DFT results

Calculations on Hf7Zr3 (Immm) with DFT (r2SCAN) yield a N(EF) of 1.05 per eV per atom. With DFT (r2SCAN), we obtain for hexagonal Sc2CSe (P63/mmc, No. 194) a N(EF) of 0.051 per eV per atom. With DFT (r2SCAN), we obtain for Nb14AlSn (P4/mmm) a N(EF) of 0.97 per eV per atom. With DFT (r2SCAN), we obtain for Hf6Al6N (Fd-3m) a N(EF) of 0.46 per eV per atom. With r²SCAN+rVV10, we obtain for Ta3CSe3 (R-3) a N(EF) of 0.39 per eV per atom. With DFT (r2SCAN), we obtain for monoclinic Hf3Zr2Pt2 intermetallic (C2/m, No. 12) a N(EF) of 0.78 per eV per atom. Calculations on orthorhombic Ca5Rh intermetallic (Pnma, No. 62) with DFT (r2SCAN) yield a N(EF) of 0.65 per eV per atom. With DFT (r2SCAN), we obtain for tetragonal Ta2Pd9Ga intermetallic (P4/mmm, No. 123) a N(EF) of 0.61 per eV per atom. With DFT (r2SCAN), we obtain for YPd5Al (P4/mmm) a N(EF) of 0.28 per eV per atom. Calculations on orthorhombic lithium cerium nickel sulfide (LiCe2NiS5) (Cmc21, No. 36) with DFT (r2SCAN) yield a N(EF) of 0.77 per eV per atom. With DFT (r2SCAN), we obtain for tetragonal Sc3VRu4 intermetallic (P4/mmm, No. 123) a N(EF) of 0.40 per eV per atom. Calculations on orthorhombic ScAg6Al6 intermetallic (Immm, No. 71) with DFT (r2SCAN) yield a N(EF) of 0.27 per eV per atom. Calculations on triclinic copper zinc silicide (Cu8Zn3Si) (P1, No. 1) with DFT (r2SCAN) yield a N(EF) of 0.26 per eV per atom. With DFT (r2SCAN), we obtain for orthorhombic La3Pt2Ga9 intermetallic (Immm, No. 71) a N(EF) of 0.34 per eV per atom. Calculations on IrInGe (P4/nmm) with DFT (r2SCAN) yield a N(EF) of 0.44 per eV per atom. Calculations on trigonal lanthanum nitride (La3N2) (P-3m1, No. 164) with r²SCAN+rVV10 yield a N(EF) of 0.47 per eV per atom. With DFT (r2SCAN), we obtain for orthorhombic yttrium scandium iridium germanide (YScIr2Ge4) (Immm, No. 71) a N(EF) of 0.31 per eV per atom. Calculations on hexagonal calcium zinc silicide (CaZnSi) (P63/mmc, No. 194) with DFT (r2SCAN) yield a N(EF) of 0.14 per eV per atom. Calculations on monoclinic RhAu2Bi8 intermetallic (C2/m, No. 12) with r²SCAN+rVV10 yield a N(EF) of 0.47 per eV per atom. With DFT (r2SCAN), we obtain for tetragonal NiIr3Zn4 intermetallic (I4/mmm, No. 139) a N(EF) of 0.47 per eV per atom. With DFT (r2SCAN), we obtain for orthorhombic Ca3Cu4Zn4 intermetallic (Immm, No. 71) a N(EF) of 0.45 per eV per atom. Calculations on tetragonal CmIn (P4/mmm, No. 123) with DFT (r2SCAN) yield a N(EF) of 0.66 per eV per atom. With r²SCAN+rVV10, we obtain for Sr3LaY2Te6 (C2/m) a N(EF) of 0.45 per eV per atom. With DFT (r2SCAN), we obtain for tetragonal calcium nickel iridium silicide (Ca2NiIr3Si4) (P-4m2, No. 115) a N(EF) of 0.60 per eV per atom.